[transition-state theory on r²SCAN+rVV10] clean Ru(0001) surface, triisobutylaluminium adsorbed on a full inhibitor layer of (dimethylamino)trimethylsilane (bound by SiMe3(NMe2) → SiC5H14N* + ½ H2; 1.9 per nm²), less one molecule per cell,, surface cell area 1.57 nm² (remark: not checked against measurements; with estimated vibrations): Arrhenius desorption activation energy of the intact molecule at 250 °C = 2.41 eV, log10(A_des / s⁻¹) for molecular desorption at 250 °C = 19.5, base-10 logarithm of the rate constant for desorption of the intact molecule in s⁻¹ at 150 °C = -9.2, base-10 logarithm of the rate constant for desorption of the intact molecule in s⁻¹ at 250 °C = -3.7, base-10 logarithm of the rate constant for desorption of the intact molecule in s⁻¹ at 350 °C = 0.0
[transition-state theory on r²SCAN+rVV10] a-Si3N4 with 4.3 F/nm² and 4.3 NH/nm², bis(ethylcyclopentadienyl)ruthenium adsorbed, surface cell area 1.16 nm² (remark: not checked against measurements; crowded by its periodic images; one patch of a glass that a learned potential made; the slab has a lower form): Arrhenius desorption activation energy of the intact molecule at 250 °C = 0.76 eV, log10(A_des / s⁻¹) for molecular desorption at 250 °C = 17.3, base-10 logarithm of the rate constant for desorption of the intact molecule in s⁻¹ at 150 °C = 8.2, base-10 logarithm of the rate constant for desorption of the intact molecule in s⁻¹ at 250 °C = 10.0, base-10 logarithm of the rate constant for desorption of the intact molecule in s⁻¹ at 350 °C = 11.1, base-10 logarithm of the rate constant for desorption of the intact molecule in s⁻¹ at 450 °C = 12.0
[transition-state theory on HSE06-D3(BJ)//r²SCAN+rVV10] amorphous SiO2 with 4.1 OH/nm², Mo(CO)6 adsorbed on a full inhibitor layer of (dimethylamino)dimethyl(octyl)silane (bound by SiMe2(nOct)(NMe2) + H* → SiC10H23* + C2H7N; 2.8 per nm²), surface cell area 1.45 nm² (remark: not checked against measurements; one patch of a glass that a learned potential made; the slab has a lower form; with estimated vibrations): Arrhenius desorption activation energy of the intact molecule at 250 °C = 0.68 eV, base-10 logarithm of the rate constant for desorption of the intact molecule in s⁻¹ at 150 °C = 8.3, base-10 logarithm of the rate constant for desorption of the intact molecule in s⁻¹ at 250 °C = 9.9, base-10 logarithm of the rate constant for desorption of the intact molecule in s⁻¹ at 350 °C = 10.9
[transition-state theory on r²SCAN+rVV10] amorphous Al2O3 with 7.2 OH/nm², MoO2Cl2 adsorbed on a full inhibitor layer of butylsilane (bound by SiH3(nBu) + H* → SiC4H11* + H2; 2.7 per nm²), less one molecule per cell,, surface cell area 1.11 nm² (remark: not checked against measurements; one patch of a glass that a learned potential made; the slab has a lower form; with estimated vibrations): Arrhenius desorption activation energy of the intact molecule at 400 °C = 0.80 eV, log10(A_des / s⁻¹) for molecular desorption at 400 °C = 18.2, base-10 logarithm of the rate constant for desorption of the intact molecule in s⁻¹ at 250 °C = 10.5, base-10 logarithm of the rate constant for desorption of the intact molecule in s⁻¹ at 400 °C = 12.3
[transition-state theory on rev-vdW-DF2//r²SCAN+rVV10] bare C54-TiSi2(001), H2 adsorbed on a full inhibitor layer of acetic acid (bound by AcOH → C2H3O2* + H*; 3.2 per nm²), 1.57 nm² cell (remark: r2SCAN+rVV10 missed its lab check on layers' densities and losses; the slab has a lower form): Arrhenius desorption activation energy of the intact molecule at 250 °C = 0.01 eV, base-10 logarithm of the rate constant for desorption of the intact molecule in s⁻¹ at 150 °C = 12.8, base-10 logarithm of the rate constant for desorption of the intact molecule in s⁻¹ at 250 °C = 12.9, base-10 logarithm of the rate constant for desorption of the intact molecule in s⁻¹ at 350 °C = 12.9, base-10 logarithm of the rate constant for desorption of the intact molecule in s⁻¹ at 450 °C = 12.8
[transition-state theory on rev-vdW-DF2//r²SCAN+rVV10] clean W(110) surface, AlCl3 adsorbed on a full inhibitor layer of aniline (bound by aniline → C6H6N* + ½ H2; 2.7 per nm²), less one molecule per cell,, surface cell area 1.48 nm² (remark: not checked against measurements; with estimated vibrations): Arrhenius desorption activation energy of the intact molecule at 250 °C = 2.97 eV, base-10 logarithm of the rate constant for desorption of the intact molecule in s⁻¹ at 150 °C = -18.7, base-10 logarithm of the rate constant for desorption of the intact molecule in s⁻¹ at 250 °C = -11.9, base-10 logarithm of the rate constant for desorption of the intact molecule in s⁻¹ at 350 °C = -7.3
[transition-state theory on rev-vdW-DF2//r²SCAN+rVV10] clean c-TaN(100), distorted, MoCl5 adsorbed on a full inhibitor layer of 3-hexyne (bound by hexyne → C6H9* + ½ H2; 3.2 per nm²), less one molecule per cell,, surface cell area 1.54 nm² (remark: not checked against measurements; its electronic state is in doubt; the ideal slab's distortion is peculiar to this cell; with estimated vibrations): Arrhenius desorption activation energy of the intact molecule at 400 °C = 5.66 eV, base-10 logarithm of the rate constant for desorption of the intact molecule in s⁻¹ at 250 °C = -34.9, base-10 logarithm of the rate constant for desorption of the intact molecule in s⁻¹ at 400 °C = -22.7, base-10 logarithm of the rate constant for desorption of the intact molecule in s⁻¹ at 550 °C = -15.0
[transition-state theory on ωB97M-V//r²SCAN+rVV10] amorphous HfO2 with 6.7 OH/nm², (cyclopentadienyl)trimethoxohafnium adsorbed on a full inhibitor layer of butanethiol (bound by BuSH + OH* → C4H9S* + H2O; 3.3 per nm²), surface cell area 1.19 nm² (remark: not checked against measurements; one patch of a glass that a learned potential made; with estimated vibrations): Arrhenius desorption activation energy of the intact molecule at 250 °C = 0.72 eV, base-10 logarithm of the rate constant for desorption of the intact molecule in s⁻¹ at 150 °C = 9.7, base-10 logarithm of the rate constant for desorption of the intact molecule in s⁻¹ at 250 °C = 11.4, base-10 logarithm of the rate constant for desorption of the intact molecule in s⁻¹ at 350 °C = 12.5
[transition-state theory on r²SCAN+rVV10] amorphous MoO3 with 4.1 OH per nm² (a model of molybdenum's native oxide), carrying the product of O-H* + Ru(EtCp)2 → O-Ru(EtCp)* + EtCpH, H2 adsorbed, surface cell area 1.46 nm² (remark: not checked against measurements; one patch of a glass that a learned potential made; the reference surface relaxed to a lower form): Arrhenius desorption activation energy of the intact molecule at 250 °C = 0.00 eV, log10(A_des / s⁻¹) for molecular desorption at 250 °C = 12.6, base-10 logarithm of the rate constant for desorption of the intact molecule in s⁻¹ at 150 °C = 12.6, base-10 logarithm of the rate constant for desorption of the intact molecule in s⁻¹ at 250 °C = 12.6, base-10 logarithm of the rate constant for desorption of the intact molecule in s⁻¹ at 350 °C = 12.6, base-10 logarithm of the rate constant for desorption of the intact molecule in s⁻¹ at 450 °C = 12.5
[transition-state theory on optB88-vdW//r²SCAN+rVV10] molybdenum (110) surface with an ordered (2×1) oxygen adlayer in three-fold hollows at half-monolayer coverage, MoCl5 adsorbed on a full inhibitor layer of butanethiol (bound by BuSH → C4H9S* + ½ H2; 5.0 per nm²), surface cell area 1.82 nm² (remark: not checked against measurements; each molecule is taken to wait as the bound ion; the adsorbed precursor is ionized, so this holds only at about one per cell; with estimated vibrations): Arrhenius desorption activation energy of the intact molecule at 400 °C = 1.42 eV, base-10 logarithm of the rate constant for desorption of the intact molecule in s⁻¹ at 250 °C = 3.2, base-10 logarithm of the rate constant for desorption of the intact molecule in s⁻¹ at 400 °C = 6.2, base-10 logarithm of the rate constant for desorption of the intact molecule in s⁻¹ at 550 °C = 8.2
[transition-state theory on r²SCAN+rVV10] clean Cu(111) surface, bis(acetylacetonato)dicarbonylruthenium adsorbed on a full inhibitor layer of butanethiol (bound by BuSH → C4H9S* + ½ H2; 6.1 per nm²), less one molecule per cell,, surface cell area 1.48 nm² (remark: not checked against measurements; with estimated vibrations): Arrhenius desorption activation energy of the intact molecule at 250 °C = 0.80 eV, log10(A_des / s⁻¹) for molecular desorption at 250 °C = 18.7, base-10 logarithm of the rate constant for desorption of the intact molecule in s⁻¹ at 150 °C = 9.2, base-10 logarithm of the rate constant for desorption of the intact molecule in s⁻¹ at 250 °C = 11.0, base-10 logarithm of the rate constant for desorption of the intact molecule in s⁻¹ at 350 °C = 12.2
[transition-state theory on rev-vdW-DF2//r²SCAN+rVV10] clean Ir(111) surface, tetrakis(dimethylamido)hafnium adsorbed on a full inhibitor layer of (dimethylamino)trimethylsilane (bound by SiMe3(NMe2) → SiC5H14N* + ½ H2; 1.9 per nm²), less one molecule per cell,, surface cell area 1.59 nm² (remark: not checked against measurements; with estimated vibrations): Arrhenius desorption activation energy of the intact molecule at 250 °C = 2.36 eV, base-10 logarithm of the rate constant for desorption of the intact molecule in s⁻¹ at 150 °C = -3.7, base-10 logarithm of the rate constant for desorption of the intact molecule in s⁻¹ at 250 °C = 1.7, base-10 logarithm of the rate constant for desorption of the intact molecule in s⁻¹ at 350 °C = 5.4
[transition-state theory on rev-vdW-DF2//r²SCAN+rVV10] amorphous Ta2O5 with 4.7 OH/nm², MoCl5 adsorbed on a full inhibitor layer of trimethoxy(propyl)silane (bound by Si(nPr)(OMe)3 + H* → SiC5H13O2* + CH4O; 1.6 per nm²), surface cell area 1.27 nm² (remark: not checked against measurements; one patch of a glass that a learned potential made; the slab has a lower form; with estimated vibrations): Arrhenius desorption activation energy of the intact molecule at 400 °C = 0.98 eV, base-10 logarithm of the rate constant for desorption of the intact molecule in s⁻¹ at 250 °C = 8.1, base-10 logarithm of the rate constant for desorption of the intact molecule in s⁻¹ at 400 °C = 10.3, base-10 logarithm of the rate constant for desorption of the intact molecule in s⁻¹ at 550 °C = 11.6
[transition-state theory on rev-vdW-DF2//r²SCAN+rVV10] TiN (100), bare, MoCl5 adsorbed on a full inhibitor layer of acetone (bound by acetone → C3H5O* + ½ H2; 3.4 per nm²), surface cell area 1.78 nm² (remark: not checked against measurements; with estimated vibrations): Arrhenius desorption activation energy of the intact molecule at 400 °C = 1.99 eV, base-10 logarithm of the rate constant for desorption of the intact molecule in s⁻¹ at 250 °C = 0.0, base-10 logarithm of the rate constant for desorption of the intact molecule in s⁻¹ at 400 °C = 4.3, base-10 logarithm of the rate constant for desorption of the intact molecule in s⁻¹ at 550 °C = 7.1
[transition-state theory on optB88-vdW//r²SCAN+rVV10] clean Rh(111) surface, tetrakis(dimethylamido)hafnium adsorbed on a full inhibitor layer of (dimethylamino)trimethylsilane (bound by SiMe3(NMe2) → SiC5H14N* + ½ H2; 2.0 per nm²), surface cell area 0.99 nm² (remark: not checked against measurements; its electronic state is in doubt; r2SCAN+rVV10's magnetism here may be an artefact; with estimated vibrations): Arrhenius desorption activation energy of the intact molecule at 250 °C = 1.15 eV, base-10 logarithm of the rate constant for desorption of the intact molecule in s⁻¹ at 150 °C = 5.4, base-10 logarithm of the rate constant for desorption of the intact molecule in s⁻¹ at 250 °C = 8.0, base-10 logarithm of the rate constant for desorption of the intact molecule in s⁻¹ at 350 °C = 9.8
[transition-state theory on r²SCAN+rVV10] bare Pt(111), MoO2Cl2 adsorbed on a full inhibitor layer of acetic acid (bound by AcOH → C2H3O2* + ½ H2; 7.2 per nm²), 1.67 nm² cell (remark: not checked against measurements; with estimated vibrations): Arrhenius desorption activation energy of the intact molecule at 400 °C = 0.47 eV, log10(A_des / s⁻¹) for molecular desorption at 400 °C = 16.4, base-10 logarithm of the rate constant for desorption of the intact molecule in s⁻¹ at 250 °C = 11.9, base-10 logarithm of the rate constant for desorption of the intact molecule in s⁻¹ at 400 °C = 12.9